Calculated properties

We ran B1WC on HfSn₂PtS₈ (P3m1, #156) (under biaxial strain of +3.6% in the (0001) plane, other dimensions fixed) and found that its onset of strong absorption (10 per μm) is 2.264 eV, its reflectance at 589 nm is 30.13 %, its refractive index at 589 nm is 3.429, its extinction coefficient at 589 nm is 0.122, its refractive index at 193 nm is 2.541 and its extinction coefficient at 193 nm is 1.841. When ordered Sn₀.₅Ge₀.₅Sc₂Se₄ (R3m, #160) is calculated with HSE06, the onset of strong absorption (10 per μm) is 1.503 eV, the reflectance at 589 nm is 37.19 %, the refractive index at 589 nm is 3.849, the extinction coefficient at 589 nm is 0.998, the refractive index at 193 nm is 1.389 and the extinction coefficient at 193 nm is 2.219. We ran mBEEF on Lu₂S₃ (Fddd, #70) and found that its onset of strong absorption (10 per μm) is 3.267 eV, its reflectance at 589 nm is 19.56 %, its refractive index at 589 nm is 2.586, its extinction coefficient at 589 nm is 0.000 and its refractive index at 193 nm is 2.498. We ran HSE06 on Rb₂PbCd₂Se₄ (C2/m, #12) (at 6 GPa) and found that its onset of strong absorption (10 per μm) is 3.231 eV, its reflectance at 589 nm is 21.98 %, its refractive index at 589 nm is 2.766, its extinction coefficient at 589 nm is 0.000, its refractive index at 193 nm is 1.841 and its extinction coefficient at 193 nm is 1.702. When Sn₂MgO₃ (Pmn2₁, #31) (biaxially strained by -1% in the (001) plane) is calculated with PBEsol, the onset of strong absorption (10 per μm) is 1.652 eV, the reflectance at 589 nm is 27.24 %, the refractive index at 589 nm is 2.908, the extinction coefficient at 589 nm is 0.845, the refractive index at 193 nm is 1.581 and the extinction coefficient at 193 nm is 1.150. When orthorhombic SiS2 (Ibam) (-4.5% biaxial strain in the (010) plane) is calculated with TASK, the onset of strong absorption (10 per μm) is 5.399 eV, the reflectance at 589 nm is 11.03 %, the refractive index at 589 nm is 1.995, the extinction coefficient at 589 nm is 0.000, the refractive index at 193 nm is 2.609 and the extinction coefficient at 193 nm is 0.232. We ran PBEsol on filled beta-cristobalite-type CsTaN₂ (Fd3̄m, #227) and found that its onset of strong absorption (10 per μm) is 2.357 eV, its reflectance at 589 nm is 26.39 %, its refractive index at 589 nm is 3.111, its extinction coefficient at 589 nm is 0.061, its refractive index at 193 nm is 2.278 and its extinction coefficient at 193 nm is 0.926. We ran r²SCAN on Pb₂SnZnTe₄ (Pm, #6) and found that its onset of strong absorption (10 per μm) is 1.911 eV, its reflectance at 589 nm is 42.68 %, its refractive index at 589 nm is 4.537, its extinction coefficient at 589 nm is 1.000, its refractive index at 193 nm is 1.185 and its extinction coefficient at 193 nm is 1.791. When Rb₂CdGeSe₄ (I4̄, #82) is calculated with LAK, the onset of strong absorption (10 per μm) is 2.957 eV, the reflectance at 589 nm is 17.71 %, the refractive index at 589 nm is 2.454, the extinction coefficient at 589 nm is 0.001, the refractive index at 193 nm is 1.871 and the extinction coefficient at 193 nm is 1.380. As measured, PbTiO3 (P4mm) has a refractive index of 2.6977 (at 589 nm). We ran MN15-L on cubic PbTiO₃ and found that its onset of strong absorption (10 per μm) is 3.473 eV, its reflectance at 589 nm is 22.20 %, its refractive index at 589 nm is 2.782, its extinction coefficient at 589 nm is 0.000, its refractive index at 193 nm is 2.221 and its extinction coefficient at 193 nm is 1.680. We ran SCAN on Zn₃S₂Se (P6₃mc, #186) (at 2 GPa) and found that its onset of strong absorption (10 per μm) is 3.962 eV, its reflectance at 589 nm is 19.48 %, its refractive index at 589 nm is 2.580, its extinction coefficient at 589 nm is 0.001, its refractive index at 193 nm is 2.743 and its extinction coefficient at 193 nm is 1.969. As measured, MoS2 (molybdenite, P63/mmc) at ambient pressure has a refractive index of 4.7 (at 589.3 nm). We ran DSH on MoS₂ (P6̄m2, #187) (at 2 GPa) and found that its onset of strong absorption (10 per μm) is 2.310 eV, its reflectance at 589 nm is 38.52 %, its refractive index at 589 nm is 4.270, its extinction coefficient at 589 nm is 0.096, its refractive index at 193 nm is 2.182 and its extinction coefficient at 193 nm is 2.780. When AgCuIn₂S₄ (I4̄2m, #121) (+2.25% shear, axes [001] and [110]) is calculated with HSE06, the onset of strong absorption (10 per μm) is 2.939 eV, the reflectance at 589 nm is 19.30 %, the refractive index at 589 nm is 2.548, the extinction coefficient at 589 nm is 0.199, the refractive index at 193 nm is 2.449 and the extinction coefficient at 193 nm is 1.276. Experiment gives GeS (Pnma) a refractive index of 3.5 (single crystal, 298 K, zero-frequency limit, electronic part only). We ran LDA on orthorhombic GeS (Pnma) (remark: doubtful: it relaxed to a cell whose proportions differ from the given one's by over 8%) and found that its onset of strong absorption (10 per μm) is 1.524 eV, its reflectance at 589 nm is 50.27 %, its refractive index at 589 nm is 5.263, its extinction coefficient at 589 nm is 1.762, its refractive index at 193 nm is 1.271 and its extinction coefficient at 193 nm is 2.692. We ran HSE06 on BaZnO₂ (P4/nmm, #129) and found that its onset of strong absorption (10 per μm) is 4.877 eV, its reflectance at 589 nm is 11.17 %, its refractive index at 589 nm is 2.004, its extinction coefficient at 589 nm is 0.000, its refractive index at 193 nm is 2.456 and its extinction coefficient at 193 nm is 0.461. When CoGaO₃ (P6₃/mmc, #194) is calculated with HSE06, the onset of strong absorption (10 per μm) is 4.287 eV, the reflectance at 589 nm is 14.85 %, the refractive index at 589 nm is 2.254, the extinction coefficient at 589 nm is 0.000, the refractive index at 193 nm is 2.289 and the extinction coefficient at 193 nm is 1.544. We ran PBEsol on Ba2BiTaO6 (R-3) and found that its onset of strong absorption (10 per μm) is 3.093 eV, its reflectance at 589 nm is 19.44 %, its refractive index at 589 nm is 2.577, its extinction coefficient at 589 nm is 0.000, its refractive index at 193 nm is 1.859 and its extinction coefficient at 193 nm is 1.296. As measured, unstrained SnTe (Fm-3m) has a refractive index of 6.5. We ran M06-2X on NaCl-type SnTe (under uniaxial strain of +1% in the [111] direction) and found that its onset of strong absorption (10 per μm) is 2.442 eV, its reflectance at 589 nm is 48.80 %, its refractive index at 589 nm is 5.635, its extinction coefficient at 589 nm is 0.001, its refractive index at 193 nm is 0.576 and its extinction coefficient at 193 nm is 3.040. We ran PBEsol on BeHg3S4 (P-43m) and found that its onset of strong absorption (10 per μm) is 2.064 eV, its reflectance at 589 nm is 30.83 %, its refractive index at 589 nm is 3.418, its extinction coefficient at 589 nm is 0.498, its refractive index at 193 nm is 2.155 and its extinction coefficient at 193 nm is 1.541. We ran HSE06 on ordered Zn₀.₅Cd₀.₅S₀.₇₅Se₀.₂₅ (Pmm2, #25) and found that its onset of strong absorption (10 per μm) is 3.880 eV, its reflectance at 589 nm is 17.04 %, its refractive index at 589 nm is 2.406, its extinction coefficient at 589 nm is 0.001, its refractive index at 193 nm is 2.848 and its extinction coefficient at 193 nm is 1.265. Experimentally, SrTe (Fm-3m) at ambient pressure has a refractive index of 2.408 (at 589 nm). When CsCl-type SrTe (Pm-3m) (at 3 GPa) is calculated with rMGGAC, the onset of strong absorption (10 per μm) is 2.412 eV, the reflectance at 589 nm is 25.21 %, the refractive index at 589 nm is 3.015, the extinction coefficient at 589 nm is 0.073, the refractive index at 193 nm is 1.767 and the extinction coefficient at 193 nm is 2.113. We ran HSE06 on CaSeF6 (C2/m) and found that its onset of strong absorption (10 per μm) is 6.067 eV, its reflectance at 589 nm is 5.018 %, its refractive index at 589 nm is 1.577, its extinction coefficient at 589 nm is 0.000, its refractive index at 193 nm is 2.581 and its extinction coefficient at 193 nm is 1.647. We ran PBEsol on Li₂TaBiO₆ (R3, #146) (+1.5% shear, axes [0001] and [112̄0]) and found that its onset of strong absorption (10 per μm) is 2.213 eV, its reflectance at 589 nm is 28.24 %, its refractive index at 589 nm is 3.242, its extinction coefficient at 589 nm is 0.274, its refractive index at 193 nm is 1.683 and its extinction coefficient at 193 nm is 1.211. When ordered Li₂Sn₀.₅Si₀.₅S₃ (P1, #1) (under uniaxial strain of +4.5% in the [100] direction) is calculated with HSE06, the onset of strong absorption (10 per μm) is 3.772 eV, the reflectance at 589 nm is 13.50 %, the refractive index at 589 nm is 2.162, the extinction coefficient at 589 nm is 0.000, the refractive index at 193 nm is 2.596 and the extinction coefficient at 193 nm is 1.025.